## aqueous conversion of [Cd(HO2)3(H2O)2]⁻ (distorted trigonal bipyramidal, singlet, ligand bound by 3 O, protonated at O ×3) to [Cd(HO2)2(H2O2)(OH)(H2O)]⁻ (trigonal bipyramidal, singlet, ligand bound by 2 O and 1 OH, protonated at O ×3 and coordinated O), balanced by liquid water; ligand, in any protonation state: peroxide
ωB97M-V/SMD//B3LYP-D4 with no outer waters results
remark: not checked against measurements
ΔG° at 25 °C: -1.7 kJ mol⁻¹

## In-Ga-O in the amorphous phase (In:Ga at. ratio 1:1), Ga atom (bonded to 5 O; 3.12 Å from the defect) at interstitial H (charge -1; as H on metal; nearest metals In at 1.8 Å, Ga at 2.7 Å, In at 2.8 Å, Ga at 2.9 Å and Ga at 3.1 Å)
r2SCAN results
remark: such values missed their lab check; a learned potential made the glass; usually not the lowest form at this charge; the sign means little, as η is near 1
⁷¹Ga NMR quadrupolar coupling parameter C_Q: 13.1 MHz
quadrupolar asymmetry parameter ηQ: 0.95

## Al vacancy on Al/Lu-terminated C15 Al2Lu(110), ideal surface with the energetically preferred termination
RPBE results
remark: the same calculation in r2SCAN missed its lab check on pure metals' adatoms; its lowest form is Al vacancy plus Al on Lu's site plus Lu on Al's site; a lower path may exist; this ideal face wouldn't be stable in equilibrium
hopping barrier across [1̄10]: 2.09 eV
Ea of diffusion ⊥ [1̄10], formation energy included, stoichiometric crystal at 300 °C: 2.78 eV
migration energy perpendicular to [1̄10] referenced to the lowest metastable state on the path: 2.01 eV

## orthorhombic Rb₂LaNb₂O₇ (Cmcm, No. 63), r²SCAN geometry, cell setting with c < b < a
LAK results
ballistic-limit conductance per cross-sectional area, current crossing the (111) plane: 0.189 ×10¹⁵ S/m²

## Sb-doped SiGe (F-43m, 7.3×10²⁰ cm⁻³, 3.12% of Ge sites substituted), chemically ordered alloy, periodic neutral impurities, r2SCAN lattice of the undoped host, spin-orbit coupling neglected
HSE06 on r²SCAN geometries results
remark: not checked against measurements
εF − εc for the undoped host with a jellium background at matched electron concentration: 0.244 eV

## perovskite CaTiO3 with 4 La for Ca and 4 Al for Ti in 8 formula units, one quasi-random cell, stress-free, space group P1, pseudocubic axes a ≤ b ≤ c, single domain at 0 K and fixed strain
LDA results
remark: the same calculation in r2SCAN+rVV10 missed its lab check; the perovskite cell's tilts and polarity may come from its cation order; r2SCAN+rVV10 overestimates undoped CaTiO3's permittivity
large-signal permittivity along c over ±1 MV/cm: 43.9
change in c-axis polarization on applying 1 MV/cm along c with the stiffer polarity: 3.69 μC/cm2
volumetric energy density stored at a c-axis bias of 1 MV/cm of the stiffer polarity: 1.83 J/cm³
polarization change ΔP from 0 to 1 MV/cm along the softer of the ±c directions: 3.90 μC/cm2
stored energy density at 1 MV/cm along c (softer field polarity): 1.97 J/cm³

## the gas-phase reaction TiMeCl3 → TiCl3 + Me
ωB97M(2)//PBE0-D3(BJ) results
bond-breaking enthalpy at 298 K: 224.2 kJ mol⁻¹

## Ga-Zn-O in the amorphous phase (Ga:Zn at. ratio 1:1), Ga atom (bonded to 4 O; 3.80 Å from the defect) at an O vacancy (charge 0; the missing O was bonded to 1 Ga and 3 Zn; nearest metals Ga at 1.6 Å, Zn at 1.8 Å, Zn at 2.5 Å, Zn at 2.7 Å and Ga at 3.6 Å)
r2SCAN results
remark: such values missed their lab check; a learned potential made the glass
⁷¹Ga NMR quadrupolar coupling parameter C_Q: 19.6 MHz
quadrupolar asymmetry parameter ηQ: 0.15

## the gas-phase reaction BiMe2(OiPr) → BiMe2 + OiPr
a collision-limit estimate on ωB97M(2)//PBE0-D3(BJ) results
remark: not checked against measurements
common logarithm of an upper bound on the high-pressure-limit rate constant in s⁻¹ at 200 °C: -10.3
common logarithm of an upper bound on the high-pressure-limit rate constant in s⁻¹ at 300 °C: -5.1
common logarithm of an upper bound on the high-pressure-limit rate constant in s⁻¹ at 400 °C: -1.5

## the aqueous reaction HF + Ta(O)(OH)2(NHTa(O)(OH)2) → Ta(O)(OH)2(NH2) + Ta(O)F(OH)2, undissociated molecules at 1 mol/L in pure water, no explicit solvent
PBE0-D3(BJ)/SMD//B3LYP-D4 results
remark: checked against only a few measurements; the continuum hydrates HF too weakly
reaction Gibbs energy ΔrG at 25 °C: -73.9 kJ mol⁻¹

## isolated neutral Cl–Rb diatomic system, lowest electronic state found, positive when Rb carries the partial positive charge
scalar-relativistic r²SCAN results
dipole moment at a separation of 1.8 Å: 3.25 D
dipole moment at a separation of 2 Å: 5.18 D
dipole moment at a separation of 2.2 Å: 6.72 D

## In-Ga-Zn oxide (amorphous, 3:1:2 metal atomic ratio), Zn atom (bonded to 4 O; 3.95 Å from the defect) at an O vacancy holding one H (charge +1; as H on metal; the missing O was bonded to 3 In; nearest metals In at 2.0 Å, In at 2.3 Å, In at 2.5 Å, Zn at 3.6 Å and In at 3.7 Å)
HSE06 on r²SCAN geometries results
remark: such values missed their lab check; a learned potential made the glass
⁶⁷Zn quadrupole coupling constant (C_Q): 21.3 MHz

## the first intermediate in the aqueous cleavage of the Si-Si bond of Si(OH)3-SiH3 (a cluster model of silicon) by water, 2 further explicit waters, in pure water, associative path; at this point: adduct
ωB97M-V/SMD//B3LYP-D4 results
Si(central)–Si(leaving) Wiberg index: 0.85
intrinsic atomic orbital partial charge on the central silicon atom: 1.54 e
IAO partial charge of the leaving silicon atom: 0.23 e

## hydroxyl-covered (0001) face of alpha-Al₂O₃ with 15.3 bridged OH groups/nm², band of the bend of OH bonded to two Al (the 2nd highest in wavenumber of 3 such; 2 modes per cell) at the reacting site after the step O-H* + MoF6 → O-MoF5* + HF, computational cell 1.4 nm² in area
rev-vdW-DF2 results
remark: such values missed their lab check in r2SCAN+rVV10; the product may have lower forms
ω_harm (intensity-weighted mean): 836 cm^-1

## incoming H atom adsorbed on Mo(321) with 7.8 H per nm² already on the surface, slab area 1.67 × 10⁻¹⁴ cm² per cell
r²SCAN+rVV10//rev-vdW-DF2 results
remark: the same calculation in rev-vdW-DF2 missed its lab check on clean surfaces; the clean surface's cell may differ in width
adsorption energy difference from the bare surface (positive if weaker): 0.10 eV

## non-crystalline Si₃N₄ with 4.3 surface NH₂ and 4.3 surface NH per square nanometer, MoO2Cl2 adsorbed on a full inhibitor layer of CF3C2H4SH (bound by CF3C2H4SH + NH2* → C3H4SF3* + NH3; 3.4 per nm²), 1.16 nm² of surface per supercell
transition-state theory on optB88-vdW//r²SCAN+rVV10 results
remark: not checked against measurements; one patch of a glass that a learned potential made; the slab has a lower form; with estimated vibrations
250 °C rate constant for desorption as the intact molecule, as log10(k/s⁻¹): 11.6
400 °C rate constant for desorption as the intact molecule, as log10(k/s⁻¹): 12.7

## gaseous Ru(cod)⁻, doublet, anion of: (1,5-cyclooctadiene)ruthenium
ωB97X-D3(BJ) results
remark: more diffuse functions might bind the anion more
ZPVE: 4.955 eV

## disordered RuO2 layer on Ru(0001), with 3.8 OH per nm² (a model of ruthenium's native oxide) versus amorphous SiO2 with 4.1 OH per nm², initial uptake of HfCl4 after the inhibitor acetylacetone (enol) (100 Pa; a full layer wherever it stays), P_prec = 10 Pa
transition-state theory on rev-vdW-DF2//r²SCAN+rVV10 (no better than guessing on published processes) results
remark: this method missed its lab check on sticking probabilities; first steps on ideal surfaces, not a film's selectivity; one patch of a glass that a learned potential made; the slab has a lower form; this approach missed its lab check on selectivity; uptake on oxidised Ru is rough
log10 of the uptake rate on oxidised Ru over that on SiO₂ at 150 °C: 0.1
log10 of the uptake rate on oxidised Ru over that on SiO₂ at 250 °C: 0.4
log10 of the uptake rate on oxidised Ru over that on SiO₂ at 350 °C: 0.8

## amorphous Ga2O3, Ga atom (with a share of the trapped electrons; neighbours O at 1.86, 1.92 and 1.96 Å; nearest metal Ga at 2.49 Å; 1.59 Å from the defect) at an O vacancy (charge 0; the missing O was bonded to 3 Ga; nearest metals Ga at 1.6 Å, Ga at 1.6 Å, Ga at 1.9 Å, Ga at 3.4 Å and Ga at 3.5 Å)
LAK on r²SCAN geometries results
remark: such values missed their lab check; a learned potential made the glass
⁷¹Ga NMR quadrupolar coupling parameter C_Q: -21.4 MHz
quadrupolar asymmetry parameter ηQ: 0.58

## OSG (SiCOH) with two methyl groups per three Si atoms (modeled as Si₂₇C₁₈O₄₅H₅₄), reaction Si-CH3 + H2 → Si-H + CH4 of one molecule with one Si-CH3 bond, at one 1.84 Å bond picked for a low product, with the attacked Si bonded to 3 O and 1 C, and the leaving C to 3 H and 1 Si at angles of 107°, 112° and 113° to the bond, with the molecule beside it, before it reacts
r²SCAN+rVV10 results
remark: the glass is a bond-switching model
internuclear distance r between the attacked silicon and the leaving carbon: 1.84 Å
Si–H attack distance (target atom to the attacking atom of the molecule): 3.39 Å
H–H separation between the attacking and transferring atoms of the molecule: 0.74 Å
distance between the leaving-group carbon and the transferring hydrogen: 3.35 Å

## the gas-phase reaction GaH3(thf) → GaH3 + THF, thf: tetrahydrofuran
CCSD(T)//PBE0-D3(BJ) results
bond-breaking enthalpy at 298 K: 73.0 kJ mol⁻¹

## fcc Rh(111) / fcc Al(111) interface, stack given from the bottom up, maximum strain 2.6%, parallel close-packed rows
PBEsol results
remark: the same calculation in r2SCAN missed its lab check; an idealized interface
work of adhesion between lower rhodium and upper aluminum: 5.27 J/m2

## the reaction cyclo[CH(SiI)CHCHCHCH]* → (Cp)* + SiI* on Si-terminated TiSi(210) (axes b < c < a)
RPBE//rev-vdW-DF2 results
remark: not checked against measurements
surface reaction energy ΔE, each adsorbate in its own cell: -0.18 eV

## H-covered diamond(001)-2×1, reaction CH3(g) + H* → CH4(g) (abstraction by a radical) at a surface C atom, slab model with a 1.01 nm² lateral cell
ωB97M-V//r²SCAN+rVV10 with a CCSD(T) cluster correction results
remark: r2SCAN+rVV10 missed its lab check on barriers
forward reaction barrier from the adsorbed state: 0.62 eV
ΔE‡ measured from the infinitely separated reactants: 0.49 eV
reverse reaction barrier relative to the adsorbed product state: 0.66 eV
energetic span δE, max(Ej − Ei) with state j after state i, desorption included: 0.62 eV

## hexagonal silicon carbide (P6₃mc, No. 186), Ni substituting for Si at the 30° Si-core basal Shockley partial, 4H polytype, Burgers vector 1/3⟨1-100⟩, line along ⟨11-20⟩, glide plane (0001), core structure: glide set, with its core atoms paired along the line, one defect per 12.3 Å of line
r2SCAN results
nearest-neighbor distance of Ni in bulk, q = -1: 1.97 Å
Löwdin charge of Ni in the bulk, charge state -1: 1.12 e
m_Hirshfeld(Ni) in the bulk, q = -1: 1.58 μB

## NF₃ on clean Ir(111), adsorbed without dissociation, 0.98/nm²
r²SCAN+rVV10 results
remark: at best metastable, as a reacted form is lower in r2SCAN+rVV10
distortion energy of the surface on adsorption: 0.16 eV
ΔE_def of the adsorbate: 0.02 eV
interaction energy between the deformed adsorbate and the deformed surface: -0.67 eV
non-local dispersion part of the adsorption energy: -0.30 eV
adsorption ΔZPE: 0.01 eV
highest harmonic vibrational frequency of the adsorbate: 767 cm^-1

## perovskite SrTiO₃ supercell of 4 formula units with 1 Ti replaced by Sc and 1 H added interstitially, minimum-energy configuration among those sampled, fully optimized, P1 symmetry, a ≤ b ≤ c in pseudocubic notation
PBEsol on r²SCAN+rVV10 geometries results
remark: not checked against measurements
average hydrogen Born charge along a: 1.27 e
average Z*bb(H): 0.29 e
average dynamical effective charge of hydrogen in the c direction: 0.31 e

## gaseous Ni(C2H4)(CO)2, name: dicarbonyl(ethylene)nickel
ωB97M-V without VV10//ωB97X-D3(BJ) results
remark: not checked against measurements
mean static electronic polarisability: 12.2 Å3

## (001)-oriented ferroelectric BaTiO₃ film (P4mm) sandwiched between short-circuited TiN(001) electrodes, 16 cation planes thick, ending in TiO2 below and BaO above, rock-salt TiN strained to fit the film, abrupt single-domain model, at the bottom electrode
RPBE on r²SCAN+rVV10 geometries results
remark: the same calculation in r2SCAN+rVV10 missed its lab check; the electrode is strained by up to 6.1%; carriers spilled into the film in r2SCAN+rVV10, so barriers and fields reflect a pinned band edge, not the interface; rough, as the potential in the film isn't linear; includes any change in the interface's bonding
switching-induced shift of the electron injection barrier (P away from minus toward the electrode): 0.04 eV

## gas-phase dissociative electron attachment e⁻ + Ir(cod) → Ir⁻ + cod, cod: 1,5-cyclooctadiene
B2GP-PLYP-D3(BJ)//ωB97X-D3(BJ) results
remark: not checked against measurements
0 K thermochemical threshold energy: 2.02 eV

## [Ce(SO₄)₂(OH)(H₂O)₃]− in water, distorted dodecahedral, singlet, ligand bound by 4 sulfuryl O; ligand, in any protonation state: sulfate
B3LYP-D4/C-PCM with no outer waters results
shortest bond length from Ce to the ligand's sulfuryl O: 2.382 Å
longest bond length from Ce to the ligand's sulfuryl O: 2.441 Å
Ce–O(hydroxo) bond length: 2.089 Å
shortest cerium–water bond length: 2.519 Å
maximum Ce–O(water) bond length: 2.537 Å

## ZnO(101̄0) (wurtzite, hydroxylated, terminal OH 3.0/nm², bridging OH 3.0/nm², H₂O 3.0/nm²), band of the torsion of OH bonded to Zn (4 modes per cell), computational cell 1.3 nm² in area
PBEsol results
remark: not checked against measurements; rough, from few k-points
IR band intensity per simulation cell (sum over both field directions parallel to the surface): 200 km/mol